Simulation summary

Na2ZnF4 (space group Pbam) | DFT (r2SCAN) | net moment: 0.00 μB per atom
SrHf2O2N2 (space group R-3m) | rev-vdW-DF2 | net moment: 0.00 μB per atom
BaSrMn2O6 (space group P63/mmc) | r2SCAN+U | shear modulus: 87 GPa | Young's modulus: 215 GPa
InVO4 (space group I41/amd) | DFT (r2SCAN) | energy of formation: -2.22 eV per atom
HfSnC6 (space group P63mc) | DFT (r2SCAN) | net moment: 0.00 μB per atom
In3SnO6 (space group R-3) | DFT (r2SCAN) | shear modulus: 52 GPa | Young's modulus: 139 GPa
InS (space group P-3m1) | HSE06+D3 | computed band gap: 1.48 eV [experiment: InS (orthorhombic, Pnnm): band gap = 1.9 eV]
AuIn5Te8 (space group P-42m), temperature: 600, bands: hse06, carriers: holes, doping: 19 | strained cells' stresses (r2SCAN+rVV10) | longitudinal modulus, as AMSET was given it: 52 GPa
HgZnSn2P4 (space group I-4) | hybrid DFT (HSE06) | computed least direct gap: 1.03 eV
W2SiS6 (space group P-3m1) | hybrid DFT (HSE06) | computed least direct gap: 2.14 eV
HoRh3B2 (space group P6/mmm) | DFT (r2SCAN) | resistivity at 300 K of a square wire 8 nm wide in r2SCAN: 19.4 μΩ cm
YMg4Cu (space group Cmmm), (100) surface | DFT (r2SCAN) | surface energy: 0.99 J/m²
AgScSe2(10-13) (space group P-3m1) | DFT (r2SCAN) (remark: perhaps lowered by a distortion) | surface energy: 0.48 J/m²
LiAl(CN2)2 (space group Pbcn) | B3LYP | volume: 10.1 Å³ per atom
EuFe4P12 (space group Im-3) | r2SCAN, at 300 K with vibrations | volume at 300 K with vibrations by r2SCAN: 14.04 Å³ per atom
Si3F10 (space group P21) | r2SCAN with independent particles and HSE06's gap | Abbe number: 53.0 | electronic permittivity by independent particles: 1.67 | limiting solar efficiency of a film 500 nm thick: 0.0 % | absorption coefficient at 589 nm: 0.00 per μm
Be2Al2CSe3 (space group P-4m2) | DFT (r2SCAN) | volume: 16.8 Å³ per atom
BiS2 (space group C2/m) | r2SCAN+rVV10 | energy of formation: -0.37 eV per atom
Lu5CN4 (space group I4/mmm) | DFT (r2SCAN) | shear modulus: 133 GPa | Young's modulus: 318 GPa
Ca3AlSb3 (space group Pnma) | perturbation theory (r2SCAN) | electronic permittivity, as AMSET was given it: 10.3
CdBeTe2 (space group I-42d) | r2SCAN+rVV10 | net moment: 0.00 μB per atom
Mg2Cd2SeS3 (space group R3m), temperature: 300 | DFT (r2SCAN) | lattice thermal conductivity along c at 300 K by the Boltzmann equation in r2SCAN: 3.66 W/(m K)
HfTiNb2 (space group F-43m) | DFT (r2SCAN) | volume: 19.0 Å³ per atom
NaVCl6(11-1) (space group C2/c) | r2SCAN+rVV10 | ionization potential: 7.55 eV